layer of sphalerite-structure BN 9 micrometres thick containing 2 × 10¹⁵ dopants per cubic centimetre | Quantum ESPRESSO (PBE) | voltage at breakdown 3140 V | peak field Epk at the breakdown voltage 3.73 MV/cm | E-field for an electron avalanche coefficient of 10⁴ cm⁻¹ 7.22 MV/cm | electron drift velocity at the onset of breakdown 1.67 10⁷ cm/s
layer of sphalerite-structure BN 30 micrometres thick containing 2 × 10¹⁵ dopants per cubic centimetre | VASP (mBJ) | voltage at breakdown 10500 V | E-field for an electron avalanche coefficient of 10⁴ cm⁻¹ 7.57 MV/cm | minimum hole energy for impact ionisation 7.50 eV
2H-SiC film 10 microns thick doped at 1 x 10^16 cm^-3 | Quantum ESPRESSO (PBE) | voltage at breakdown 782 V | minimum hole energy for impact ionisation 3.59 eV
10 µm of 2H-AlGa3N4, doped to 5e16 cm⁻³ | VASP (PBE) | voltage at breakdown 510 V | log₁₀ of the tunnelling current density Jt at the breakdown voltage -1.22 A/cm² | E-field for an electron avalanche coefficient of 10⁴ cm⁻¹ 3.73 MV/cm | electron drift velocity at the onset of breakdown 0.898 10⁷ cm/s | minimum hole energy for impact ionisation 3.58 eV
1.4 µm thick Al2GaInP4 layer with a doping concentration of 3 × 10¹⁶ cm⁻³ | VASP (mBJ) | voltage at breakdown 75.0 V | electron impact ionization threshold 3.41 eV
1-µm-thick AlGaAs2 layer doped at 1 × 10¹⁵ cm⁻³ | VASP (mBJ) | voltage at breakdown 41.8 V | electron impact ionization threshold 3.13 eV
4H-Ga3InN4 epilayer (10 µm, 1E16 cm⁻³ doping) | Quantum ESPRESSO (PBE) | voltage at breakdown 180 V | log₁₀ of the tunnelling current density Jt at the breakdown voltage 4.46 A/cm² | minimum hole energy for impact ionisation 1.44 eV
1.15 µm of InP, doped to 1e15 cm⁻³ | VASP (PBE) | voltage at breakdown 40.3 V | log₁₀ of the tunnelling current density Jt at the breakdown voltage 1.35 A/cm² | electron impact ionization threshold 2.79 eV | electron drift velocity at the onset of breakdown 0.636 10⁷ cm/s
6 µm thick 4H-C layer doped at 5 × 10¹⁶ cm⁻³ | VASP (PBE) | voltage at breakdown 653 V | electron drift velocity at the onset of breakdown 1.33 10⁷ cm/s | minimum hole energy for impact ionisation 6.53 eV
WZ-BP layer (thickness d = 10 µm, doping N = 2 × 10¹⁵ cm⁻³) | VASP (PBE) | voltage at breakdown 621 V | peak field Epk at the breakdown voltage 0.822 MV/cm | E-field for an electron avalanche coefficient of 10⁴ cm⁻¹ 1.13 MV/cm
10 µm of 4H-Al3GaN4, doped to 8e15 cm⁻³ | Quantum ESPRESSO (PBE) | voltage at breakdown 3300 V | peak field Epk at the breakdown voltage 4.14 MV/cm | log₁₀ of the tunnelling current density Jt at the breakdown voltage -4.43 A/cm² | minimum hole energy for impact ionisation 4.21 eV
0.65 µm thick Al3InP4 layer with a doping concentration of 3 × 10¹⁶ cm⁻³ | VASP (mBJ) | voltage at breakdown 48.2 V | electron impact ionization threshold 3.56 eV | electron drift velocity at the onset of breakdown 0.626 10⁷ cm/s
0.95-µm-thick Ga4As3P layer doped at 1 × 10¹⁵ cm⁻³ | VASP (mBJ) | voltage at breakdown 38.8 V | electron drift velocity at the onset of breakdown 0.536 10⁷ cm/s | electric field for a hole ionisation coefficient of 10⁴ cm⁻¹ 0.407 MV/cm
1.06 µm thick GaP layer with a doping concentration of 3 × 10¹⁶ cm⁻³ | VASP (mBJ) | voltage at breakdown 51.9 V | electron drift velocity at the onset of breakdown 0.636 10⁷ cm/s | electric field for a hole ionisation coefficient of 10⁴ cm⁻¹ 0.505 MV/cm
1.4 µm thick Al3InAs3Sb layer with a doping concentration of 3 × 10¹⁶ cm⁻³ | VASP (mBJ) | voltage at breakdown 41.2 V | log₁₀ of the tunnelling current density Jt at the breakdown voltage -13.9 A/cm² | electron impact ionization threshold 2.88 eV | electron drift velocity at the onset of breakdown 0.509 10⁷ cm/s
1.6-µm-thick Al4As3Sb layer doped at 1 × 10¹⁵ cm⁻³ | VASP (PBE) | voltage at breakdown 51.8 V | electron impact ionization threshold 2.57 eV | electron drift velocity at the onset of breakdown 0.652 10⁷ cm/s
0.97 µm thick Ga3InP4 layer with a doping concentration of 1 × 10¹⁶ cm⁻³ | VASP (PBE) | voltage at breakdown 43.4 V | log₁₀ of the tunnelling current density Jt at the breakdown voltage -11.6 A/cm² | electric field for a hole ionisation coefficient of 10⁴ cm⁻¹ 0.428 MV/cm
2H-AlGaN2 film 2.6 microns thick doped at 1 x 10^16 cm^-3 | VASP (mBJ) | voltage at breakdown 1380 V | peak field Epk at the breakdown voltage 5.54 MV/cm | log₁₀ of the tunnelling current density Jt at the breakdown voltage -6.55 A/cm² | E-field for an electron avalanche coefficient of 10⁴ cm⁻¹ 5.65 MV/cm
layer of sphalerite-structure AlN 10 micrometres thick containing 2 × 10¹⁵ dopants per cubic centimetre | Quantum ESPRESSO (PBE) | voltage at breakdown 2470 V | log₁₀ of the tunnelling current density Jt at the breakdown voltage -15.8 A/cm² | electron drift velocity at the onset of breakdown 1.17 10⁷ cm/s | minimum hole energy for impact ionisation 3.92 eV
1-µm-thick Ga2AsP layer doped at 1 × 10¹⁵ cm⁻³ | VASP (mBJ) | voltage at breakdown 47.0 V | electron impact ionization threshold 3.16 eV
1.2 µm of AlAs, doped to 2e15 cm⁻³ | VASP (mBJ) | voltage at breakdown 59.3 V | electron drift velocity at the onset of breakdown 0.630 10⁷ cm/s | electric field for a hole ionisation coefficient of 10⁴ cm⁻¹ 0.589 MV/cm